First-principles data

formula & system & functional & result \\
\hline
[Sb(C$_3$H$_2$O$_4$)(OH)(H$_2$O)] dissolved in water & seesaw, singlet, ligand bound by 2 carboxyl O; ligand, in any protonation state: malonate & ωB97M-V/SMD//B3LYP-D4 with no outer waters & lowest Wiberg bond order from Sb to the ligand's carboxyl O 0.49; highest Wiberg bond order from Sb to the ligand's carboxyl O 0.54; Wiberg bond order from Sb to hydroxide 0.75; Wiberg bond order from Sb to water 0.23 \\
aqueous [Sb(C2O4)(OH)2]⁻ & seesaw, singlet, ligand bound by 2 carboxyl O; ligand, in any protonation state: oxalate & ωB97M-V/SMD//B3LYP-D4 with no outer waters & lowest Wiberg bond order from Sb to the ligand's carboxyl O 0.26; highest Wiberg bond order from Sb to the ligand's carboxyl O 0.47; lowest Wiberg bond order from Sb to hydroxide 0.65; highest Wiberg bond order from Sb to hydroxide 0.71 \\